First-principles data

Crystal & Case & Functional & Remark & Thermodynamic transition level ε(0/-2) relative to the 4H-SiC valence band maximum [eV] \\
\hline
Al on Si's site with added H near the interface of nitrided SiO2 on the polar faces of 4H-SiC & interface 1 of nitrided SiO2 on Si-face 4H-SiC (0001), 0.5 Å into the 4H-SiC & HISS & one site in one model; its depth differs with its charge; the same calculation in HSE06 missed its lab check & 2.69 \\